Simulation summary

compound  space group  theory  remark  net spin moment [μB per atom]
ScMnFe4Si4  #26  r2SCAN  -  0.00
C5H3N2Cl5  #1  r2SCAN+D4  -  0.00
CsNa4AuSn4  #82  r2SCAN  -  0.00
RhIr2Te3Cl3  C2/m  r2SCAN+D4  -  0.00
CsMn3O6  C2/m  r2SCAN+U+rVV10  -  0.00
sodium yttrium carbonate (NaY(CO3)2)  #26  r2SCAN  -  0.00
LiCrPb6S2  #156  PBEsol  -  0.00
PdTa2S6  #12  r2SCAN+rVV10  -  0.00
Ba3SrNb2Mo2O12  I-42d  r2SCAN  -  0.00
Hf2W3Re  #194  r2SCAN  -  0.00
RbTl4Br2Cl3  #71  HSEsol  -  0.00
BaMgSb  #129  r2SCAN+rVV10  -  0.31
SrCu2SiSe4  #40  PBE  -  0.00
cobalt antimony sulfide (CoSbS)  #156  r2SCAN  -  0.00
RbAuHfTe3  #11  r2SCAN+rVV10  -  0.00
Y2MnFeO6  #11  r2SCAN+U  -  0.00
FrTaCl6  C2/c  HSEsol  -  0.00
Ta2VCo  #225  r2SCAN  -  0.04
V2Rh6B  #225  r2SCAN  -  0.00
LiOH·H2O  #36  optB86b-vdW  -  0.00
Mn5Ga2O8  #82  r2SCAN+U  -  0.00
KCuZnAs4  #119  r2SCAN  -  0.00
UV2N2  R-3m  r2SCAN  -  0.25
BeCN2  #160  HSE06+D3  -  0.00
KHf2AsSe3  P-1  r2SCAN  -  0.00
Nd2MnPdO6  #14  r2SCAN+U  4f moments left out  0.00
LaMg2Hg  #225  r2SCAN  -  0.00
monoclinic ruthenium tetraphosphide  -  PBE  -  0.00
CsKSe  #62  PBE  -  0.00
TlCu2S2  I4/mmm  r2SCAN  -  0.00
NaAgHgCl5  #9  r2SCAN+rVV10  -  0.00
germanium phosphide (GeP)  #225  r2SCAN+rVV10  -  0.00